Calculated properties

[r2SCAN+U] KMn2O(BO3) (C2, monoclinic): magnetization M = 0.0 μB per atom
[HSE06] Au3ScCl6 (C2/m, monoclinic): calculated Eg^dir = 2.97 eV